DFT results

r2SCAN ΔSCF on r2SCAN+rVV10 geometries predicts that a C atom (bonded to 3 H and C; one of 6 alike) of intact adsorbed 2,2,6,6-tetramethyl-3,5-heptanedione (enol) on (2×2)-O/Ru(0001) (0.25 ML, hcp hollow) (θ = 0.57 nm⁻²) (remark: not checked against measurements) has a core-level C 1s binding-energy shift (relative to C bonded to 3 H and C in gaseous Hthd, a mean over 6 such atoms, after adding the adsorbate-free surface's work function) of -0.31 eV, an initial-state part of the C 1s shift (relative to C bonded to 3 H and C in gaseous Hthd, a mean over 6 such atoms, after adding the adsorbate-free surface's work function) of 1.18 eV and a final-state (screening) part of the C 1s shift (relative to C bonded to 3 H and C in gaseous Hthd, a mean over 6 such atoms, after adding the adsorbate-free surface's work function) of -1.49 eV.
r2SCAN molecular dynamics gives the Al recoil in cubic aluminium arsenide (space group F-43m, #216) (E_PKA = 29.7 eV, one run, T = 0 K, 144 atoms, CN = 4 (As), initial velocity along [-1 0.15 0.55], 46° off the PKA→bonded neighbor vector, impact parameter b = 1.1 Å to As 4.6 Å ahead) a recoil atom displacement after 405.86 fs of 5.37 Å and a recoil atom displacement after 609.39 fs of 5.35 Å.
DFT (LDA) gives an SnS-type monolayer of Pb2STe (Pb and S above, Pb and Te below) (relaxed from a polar start) (remark: not checked against measurements) a mean effective charge of a metal cation over its polar off-centre shift of 4.4 e.
r2SCAN+rVV10 gives the etch step *TiF + *O + HF(g) + HF(g) → *TiF-F + *O-H + HF(g), where F is shared with Ti (HF splitting its H-F bond over TiF and O, with a second HF as the proton's relay) on anatase TiO2(101) with a fluorinated surface of 5.2 terminal and 5.2 bridging F per nm² (at a site with one Ti that starts bonded to O at 1.86, O at 1.93, O at 1.93, O at 1.96, O at 2.00 and F at 1.98 Å, 1.16 nm² cell) a new Ti-F bond length in the product of 2.03 Å and a new O-H bond length in the product of 0.98 Å.